First-principles data

| Formula | Symmetry | System | Theory | Remark | ΔEf [eV] |
|---|---|---|---|---|---|
| monoclinic Zr3TaWC5 | Cm | neutral Zr-site vacancy (site 2 of 3), 30-atom supercell, referenced to the pure elements | optPBE-vdW | doubtful: it includes the strain energy of another functional's geometry | 8.4 |